DFT results

DFT-r2SCAN predicts that C on O's site next to Y on Zr's site in monoclinic ZrO2 in P21/c (charge +3, on the O site with 3 Zr at 2.05 to 2.16 Å) has a Bader charge of O (one atom 3.7 Å from the defect's centre) of -1.35 e, a Bader charge of O (one atom 4.2 Å from the defect's centre) of -1.31 e, a Bader charge of O (one atom 4.3 Å from the defect's centre) of -1.34 e, a Bader charge of O (one atom 4.4 Å from the defect's centre) of -1.36 e and a Bader charge of O (one atom 5.5 Å from the defect's centre) of -1.33 e.
DFT-r2SCAN predicts that Al on Zr's site next to La on Zr's site in HfZrO4 in Pc (polar orthorhombic phase, Hf and Zr in alternate (001) planes, charge -2) has a Bader charge of O (one atom 2.9 Å from the defect's centre, the higher in value of 2 sorts there) of -1.33 e, a Bader charge of O (one atom 3.4 Å from the defect's centre) of -1.31 e, a Bader charge of O (one atom 3.5 Å from the defect's centre, the lower in value of 2 sorts there) of -1.45 e, a Bader charge of O (one atom 3.5 Å from the defect's centre, the higher in value of 2 sorts there) of -1.29 e, a Bader charge of O (one atom 3.8 Å from the defect's centre) of -1.32 e and a Bader charge of O (mean over 2 atoms 4.0 Å from the defect's centre) of -1.34 e.
r²SCAN on r²SCAN+rVV10 geometries gives an O atom (bonded to C) of intact adsorbed CO on aminated monoclinic HfO2(001) (bridging NH2: 3.8 nm⁻², bridging OH: 3.8 nm⁻²) (adsorbate coverage of 0.95 per nm²) (remark: the surface is metastable, as it has a lower form) a Bader charge of O (ground state) of -1.13 e.
r²SCAN on r²SCAN+rVV10 geometries gives a surface O atom (bonded to 3 In, and to Sn of the adsorbate; 0.6 Å below the adsorbate-free surface's top heavy atom) beside the adsorbed product of the step O-Sn(NMe2)3* + H2O → O-Sn(NMe2)2(OH)* + HNMe2 (earlier: Sn(NMe2)4 binds at O-H and loses NMe2 as HNMe2) on hydroxylated bixbyite In2O3(111), with 3.4 bridging OH per nm² (coverage 0.56 per nm²) (remark: the product may have lower forms) a Bader charge of O (ground state) of -1.29 e and a Bader charge of O (with the core hole, counting its charge) of -0.83 e.